{"compound": "Nb4V2CuAu3", "space_group": "Amm2, orthorhombic", "method": "r2SCAN+SOC", "remark": "doubtful: it includes the strain energy of another functional's geometry", "energy of mixing from Nb2VAu2 and Nb2VCu2 in the I4/mmm structure [meV/atom]": -2.324}